compound & symmetry & system & method & ΔE$_f$ [eV atom⁻¹] & observed \\
\hline
Sr2VN3 & C2/c & - & r²SCAN+rVV10 & -1.41 & - \\
Sr$_{24}$Sb$_7$(BO$_3$)$_8$As & P$\bar{3}$m1, No. 164 & - & r²SCANh & -2.61 & - \\
MgSc2O4 & Fd-3m & no spin & r²SCAN+U+rVV10 & -3.64 & - \\
Co$_{36}$O$_{37}$ & Cm, No. 8 & - & r²SCAN+U & -1.17 & - \\
SiB$_6$ (silicon hexaboride) & R$\bar{3}$m, No. 166 & - & r2SCAN & 0.04 & SiB6 (phase not stated): formation enthalpy -117 kJ/mol, or -0.173 eV/atom \\
Li$_2$SrSnO$_4$ & I$\bar{4}$2m, No. 121 & - & r2SCAN & -2.26 & - \\
YAuTe$_2$ & P3m1, No. 156 & - & r²SCAN+rVV10 & -0.95 & - \\
PrLu$_{31}$O$_{32}$(O$_2$)$_{16}$ & Cm, No. 8 & - & r2SCAN & -3.19 & - \\
CuMg$_7$Hg$_8$O$_{16}$ & C2/m, No. 12 & - & r²SCANh & -1.52 & - \\
LaCoAl$_3$Si & Pmma, No. 51 & - & r2SCAN & -0.44 & - \\
TiVSe4 & P2/m & - & r²SCAN+rVV10 & -1.07 & - \\
GdTiSbO$_6$ & P312, No. 149 & - & r2SCAN & -2.81 & - \\